We ran GGA-PBEsol on rhombohedral NaBiSSe (R3m) and found that its a is 4.088 Å, its c lattice constant is 20.63 Å, its ρ is 5.722 g/cm3, its average distance from each atom to its closest neighbor is 2.874 Å and its minimum atomic pair distance r_min is 2.840 Å.